Simulation summary

| crystal | symmetry | case | theory | result |
|---|---|---|---|---|
| Hf2TiSe4Te2 | C2/m | - | HSE06+D3(BJ) | volume 24.3 Å³/atom |
| Ge3C | P3m1 | - | r2SCAN | density of states within about 0.2 eV of the Fermi level 0.140 states/eV per atom; resistivity times mean free path, ρλ (mean over directions) 43.96 10⁻¹⁶ Ω m²; resistivity times mean free path, ρλ (in the basal plane) 36.60 10⁻¹⁶ Ω m²; mean Fermi velocity 4.104 10⁵ m/s |
| Zr2SiGeO8 | I-4m2 | +1% biaxial strain in the (110) plane | SevenNet-l3i5 (machine-learned potential) | volume 11.9 Å³/atom |
| TiRuCoGa | F-43m | - | HSE06 | longitudinal speed of sound in a polycrystal 6.770 km/s; transverse speed of sound in a polycrystal 3.919 km/s; elastic Debye temperature 552.5 K |